With ωB97M-V/SMD//B3LYP-D4 with no outer waters, we obtain for the aqueous-phase reaction [Hf(HPO₄)(H₂O)₆]²⁺ + H₃PO₄ → [Hf(H₂PO₄)₂(H₂O)₆]²⁺ (ligand, in any protonation state: phosphate) (remark: not checked against measurements, and ωB97M-V/SMD's mean absolute error on binding constants is 9.3 log units) a log10 equilibrium constant (25 °C) of 6.8 and a standard Gibbs energy of reaction (Δ_rG°) at 25 °C of -38.8 kJ mol⁻¹.

Calculations on the reaction O-SnBr3* + H2O → O-SnBr2(OH)* + HBr (co-reactant's ligand exchange; following O-H* + SnBr4 → O-SnBr3* + HBr; the grafted Sn is bonded to one O and two OH of the surface) on β-Ga₂O₃(010), hydroxylated, terminal OH 5.8 nm⁻², bridging OH 5.8 nm⁻² (periodic surface cell, 1.37 nm²) with r²SCAN+rVV10 yield a ΔE_ZPE of adsorption, prior to reaction of 0.14 eV and a ZPE contribution to the overall reaction energy, with reactants and products both at infinite separation of -0.07 eV.

Calculations on the band of the antisymmetric C-H stretch of CH3 bonded to N (mixed with the symmetric C-H stretch of CH3 bonded to C; 2 modes per cell) at the reacting site before the step O-Hf(NEtMe)(OH)2* + H2O → O-Hf(OH)3* + HNEtMe (earlier: Hf(NEtMe)4 binds at O-H and loses NEtMe as HNEtMe, then H2O replaces the grafted group's NEtMe with OH, releasing HNEtMe (twice)) on hydroxylated (101) face of α-cristobalite SiO₂ with 4.9 OH nm⁻² present as single silanols (supercell cross-section 1.6 nm²) with PBEsol (remark: not checked against measurements) yield an IR intensity per cell with the field normal to the surface of 17 km/mol.

With rev-vdW-DF2//r²SCAN+rVV10, we obtain for the reaction Ru(EtCp)2 → C14H17Ru* + H* (dissociative adsorption) on unpassivated Ir(111) surface (periodic surface cell, 1.02 nm²) (remark: r2SCAN+rVV10 missed its lab check on barriers; a lower path may exist; other bonds change too) a barrier height referenced to the adsorbed state of 0.87 eV.

Calculations on the reaction Ni(CH3C(CH2)CH3)Cl* → NiCl* + CH3C(CH2)CH3* on Al-terminated NiAl(100) with harmonic transition-state theory on RPBE//rev-vdW-DF2 (remark: a bond is so stretched that an adsorbate may be little more than its pieces; the barrier may be too low, as DFT didn't follow the whole path) yield a log10 of the rate constant of the forward reaction in s⁻¹ at 200 °C of 6.5, a log10 of the rate constant of the forward reaction in s⁻¹ at 300 °C of 7.7 and a log10 of the rate constant of the forward reaction in s⁻¹ at 400 °C of 8.5.

With HSE06-D3(BJ)//r²SCAN+rVV10, we obtain for the ligand transfer Cl* + Ga(CH3)3 → CH3* + GaCl(CH3)2, which hands CH3 to a top Hf atom (originally bonded to 4 O and 3 Cl) on Cl-covered monoclinic HfO₂(1̄11), 9.2 Cl atoms/nm² (1.31 nm^2 surface supercell) (remark: not checked against measurements; a far lower form of the product probably exists; includes the strain of a crowded layer) a net reaction energy including product desorption, relative to the separated reactants of 0.54 eV, an energy of reaction from the isolated reactants to the adsorbed products, without desorption of -0.25 eV and a desorption energy (E_des) of the gas-phase product of 0.79 eV.

Calculations on antipolar orthorhombic (Pbca) Hf0.5Zr0.5O2 with Sc on 9.38% of the cation sites and P on 9.38% of the cation sites (stress-free, one quasi-random Hf13Zr13Sc3P3O64 cell) with LDA (remark: not checked against measurements) yield a shortest cell edge in the pseudocubic setting of 4.931 Å, an intermediate-length cell edge in the pseudocubic setting of 5.029 Å and a longest pseudocubic lattice constant of 5.179 Å.

With r2SCAN, we obtain for an O self-interstitial (Oᵢ) in cubic yttria (total magnetic moment 1 μB for q = -1 and 0 μB for q = -2) (remark: one charge is never the lowest (negative U); the host also self-traps holes; from an extrapolated curve; such barriers missed their lab check, and real ones can be far lower) a classical barrier for hole capture at charge state -2 (configuration-coordinate diagram) of 0.01 eV and a nonradiative hole capture barrier in the Marcus approximation, charge state -2 before capture of 0.00 eV.